Simulation summary

Within HSE06, gersdorffite (nickel arsenic sulfide) [P213] is found to have a density of states N(E) averaged over approximately E_F ± 0.4 eV of 0.399 states/eV per atom.

Y3Rh2In(1 1 0) [P4/mmm] (thickness t = 4.8 Å) was studied in r²SCAN, where its γ_surf equals 1.0 J/m^2.

NbRu2RhAl2(1 1 0) [P4mm] (thickness t = 6.5 Å) was studied in r2SCAN+SOC (remark: doubtful: it includes the strain energy of another functional's geometry), where its γ_surf equals 2.2 J/m^2.

Within r2SCAN+rVV10, a neutral Al antisite on the Co site in RuCoAl [F-43m] (supercell size: 24 atoms) is found to have a density of states N(E) averaged over approximately E_F ± 0.4 eV of 0.596 states/eV per atom, a spin polarization P close to the Fermi level of -36.03 %, a total spin moment m_s of the cell of 18.89 μB and a largest single-site spin moment (m_max) of 2.052 μB.

Within PET-OMat-S (machine-learned potential), NbNi3 [P63/mmc] is found to have an incompressibility of 214 GPa.

N at the O position (site 1 of 4) in HfW2RuO8 [Cmm2] (1 of 16 replaced) was studied in PBEsol, where its ΔE_sub equals 2.6 eV.

BaMgAu2Ga [I-4m2] was studied in rMS-RPBEl, where its density of states N(E) averaged over approximately E_F ± 0.4 eV equals 0.519 states/eV per atom.

The (101) surface of TiRu5Si4 [P4/mmm] (5.8 Å film) was studied in HISS, where its density of states N(E) averaged over approximately E_F ± 0.2 eV equals 0.346 states/eV per atom.

A 2D form of FePbO3 [R-3] (2L) was studied in TASK, where its VBM depth below vacuum equals 4.0 eV.

ZnCd4Se2Te3 [Cm] was studied in HSE12, where its theoretical VBM–CBM gap equals 1.5 eV.

Experimentally, MoSe2 (P63/mmc) has a band gap of 1.1 eV (indirect). Within HSE06+D3(BJ), 2H-MoSe2 [P63/mmc] is found to have a theoretical largest energy gap near the Fermi level of 1.117 eV and a theoretical electronic gap between occupied and empty levels of 1.117 eV.

A neutral Cd monovacancy (site 1 of 2) in CdZn2O3 [Pm] (24-atom supercell, referenced to the pure elements) was studied in r²SCAN, where its E_form equals 5.1 eV.

Within PBEsol, Cd at the Cu position in Ba2AuCuAs2 [P-6m2] (1 of 4 replaced) is found to have a density of states N(E) averaged over approximately E_F ± 0.4 eV of 0.340 states/eV per atom.

Within HSE06, Fe5Al8 [I-43m] (remark: doubtful) is found to have an E_f of -0.1 eV/atom.

Al2SiSe [I-42d] was studied in PBEsol, where its volume equals 23 Å³/atom.

CaTlI3 [P21/m] was studied in vdW-DF-cx, where its hole conductivity effective mass (directional harmonic mean) equals 0.731 m₀.